Simulation summary

r2SCAN+rVV10 gives MeOH adsorbed on hydroxylated hexagonal La2O3(0001), with 10.0 OH per nm² (coverage 0.83 per nm², intact) (remark: one of several forms of this termination; the surface is metastable, as it has a lower form; a bond of the surface opens) a minimum O-La distance between adsorbate O and surface La of 2.66 Å, a shortest hydrogen bond (O-H···O), adsorbate H to acceptor of 1.52 Å, a largest O-H bond length change upon adsorption of 0.062 Å, a largest C-H bond length change upon adsorption of 0.005 Å and a largest C-O bond length change upon adsorption of 0.001 Å.